The Va(Sn) (q = 0) defect in silver tin telluride Ag₂SnTe₃ (space group Cc) (36-atom cell) was studied in DFT (PBEsol), where its computed electronic gap between occupied and empty levels equals 0.000 eV.
Within MACE-MPA-0 (machine-learned potential), the copper arsenide Cu₈As (space group I4/mmm) is found to have an elastic stiffness coefficient c44 of 61.83 GPa, a ν_VRH of 0.366, a polycrystalline longitudinal sound velocity of 4.472 km s⁻¹, an aggregate shear-wave velocity VS of 2.058 km s⁻¹ and an elastic Debye temperature θD of 297.7 K.